Simulation summary

| Formula | Space group | System | Functional | Remark | Fermi-surface average of vF [10⁵ m/s] |
|---|---|---|---|---|---|
| tetragonal VAgSi2 | P4/mmm | - | rMS-RPBEl | doubtful | 3.466 |
| trigonal germanium ditelluride | P-3m1 | - | AM05 | doubtful | 9.752 |
| Pt2Si | Immm | on the lattice of Cu2Si | DFT-LDA | doubtful | 5.521 |
| Cu3Au-type VPt3 | - | +1.5% uniaxial strain along [001] | GAM | doubtful | 2.178 |